Q: What does GGA-PBEsol give for the band of the O-H stretch of OH bonded to Si (one mode per cell) at the reacting site after the step O-H* + Hf(OiPr)4 → O-Hf(OiPr)3* + iPrOH on α-cristobalite SiO2(101) with 4.9 single silanols per nm² (1.6 nm² cell) (remark: such values missed their lab check in r2SCAN+rVV10; another conformer than in r2SCAN+rVV10; the product may have lower forms)?
A: The harmonic wavenumber is 3640 cm-1.

Q: What does rev-vdW-DF2 give for the band of the symmetric C-H stretch of CH3 bonded to Si (3 modes per cell) at the reacting site before the step O-SiMe3* + AlMe3 → O-AlMe2* + SiMe4 (earlier: SiMe3(NMe2) binds at O-H and loses NMe2 as HNMe2) on hydroxylated α-Al2O3(0001) (15.3 bridging OH/nm²) (lateral cell size 1.4 nm²) (remark: such values missed their lab check in r2SCAN+rVV10)?
A: The harmonic wavenumber (intensity-weighted mean) is 2922 cm-1.

Q: What does GGA-PBEsol give for the band of the antisymmetric N-H stretch of weakly hydrogen-bonded NH2 bonded to Si (one mode per cell) at the reacting site before the step N-HfCl(NH2)2* + NH3 → N-Hf(NH2)3* + HCl (earlier: HfCl4 binds at N-H and loses Cl as HCl, then NH3 replaces the grafted group's Cl with NH2, releasing HCl (twice)) on (0001) face of beta-Si3N4 carrying 6.0 NH2 sites and 6.0 NH sites per nm² (lateral cell size 1.5 nm²) (remark: such values missed their lab check in r2SCAN+rVV10)?
A: The harmonic wavenumber is 3506 cm-1.

Q: What does rev-vdW-DF2 give for the band of the symmetric C-H stretch of CH3 bonded to Ir (one mode per cell) at the reacting site after the step Pt(MeCp)Me3 → Pt(MeCp)Me2* + Me* on adsorbate-free Ir(111) (lateral cell size 1.0 nm²) (remark: such values missed their lab check in r2SCAN+rVV10; other bonds also changed, which the equation doesn't show; the product may have lower forms)?
A: The harmonic wavenumber is 2911 cm-1.

Task: estimate the r2SCAN+rVV10 result for the band of the wag of BH2 bonded to two Si (one mode per cell) at the reacting site after the step BH3(g) → BH2* + H* (at neighbouring atoms of two dimers in one row (bare Si and bare Si)) on otherwise H-terminated Si(001)-2×1 (lateral cell size 2.4 nm²) (remark: the product may have lower forms).
Answer: harmonic wavenumber 831 cm-1 and harmonic wavenumber with D in place of H 628 cm-1

Q: What does GGA-PBEsol give for the band of the bend of CH bonded to two C and Ru (mixed with the C-C stretch of CH bonded to two C and Ru; the 3rd highest in wavenumber of 6 such; 2 modes per cell) at the reacting site after the step RuCp2 → Ru(C5H5)* + C5H5* on adsorbate-free Mo(110) (lateral cell size 1.1 nm²) (remark: such values missed their lab check in r2SCAN+rVV10; the product may have lower forms)?
A: The harmonic wavenumber (intensity-weighted mean) is 1035 cm-1.

Task: estimate the r2SCAN+rVV10 result for the band of the bend of OH bonded to Ga and In (the 2nd highest in wavenumber of 3 such; one mode per cell) at the reacting site after the step O-H* + AlMe3 → O-AlMe2* + CH4 on amorphous InGaZnO4 with 6.9 OH per nm² (1.2 nm² cell) (remark: such values missed their lab check in r2SCAN+rVV10; one small patch, and a learned potential made the glass; the product may have lower forms).
Answer: harmonic wavenumber 822 cm-1 and harmonic wavenumber with D in place of H 657 cm-1

Task: estimate the RPBE at r2SCAN's lattice result for the N(O)–N(O) center in HfO2 in Pca21 (charge +4, at a 4-fold site of O, C1 symmetry, local vibrational mode: the only one, mainly a stretch of N-N) (remark: its lab check passed, but had no case like this).
Answer: harmonic wavenumber 2098 cm-1

Task: estimate the r2SCAN+rVV10 result for the band of the rock of CH3 bonded to N (mixed with the antisymmetric N-C stretch of CH3 bonded to N; the 3rd highest in wavenumber of 3 such; 6 modes per cell) at the reacting site after the step Ge-H* + Hf(NMe2)4 → Ge-Hf(NMe2)3* + HNMe2 on H/Ge(111) at 1 ML coverage (one H atop each surface Ge) (lateral cell size 1.2 nm²) (remark: the product may have lower forms).
Answer: harmonic wavenumber (intensity-weighted mean) 1083 cm-1 and harmonic wavenumber with D in place of H 831 cm-1

Q: What does r²SCAN give for the B(Ga)–N(i) center in GaN (charge 0, Cs symmetry, local vibrational mode: the highest of 10, an asymmetric N-N-B stretch)?
A: The harmonic wavenumber is 1295 cm-1, the harmonic wavenumber (¹⁵N in place of ¹⁴N at the defect's N) is 1269 cm-1, the harmonic wavenumber (¹⁰B in place of ¹¹B at the defect's B) is 1302 cm-1 and the harmonic wavenumber (¹⁵N in place of ¹⁴N at an N 1.36 Å from the defect's N) is 1283 cm-1.